Calculations on orthorhombic Ag3ICl2 (#63) (ion: Ag, by: vacancy) with the learned potential PET-MAD (on structures that it relaxed and DFT didn't) yield a vacancy-mediated Ag migration barrier (MLIP) of 0.01 eV and an activation energy for silver migration in all three dimensions by the vacancy mechanism, from a machine-learned interatomic potential of 0.24 eV.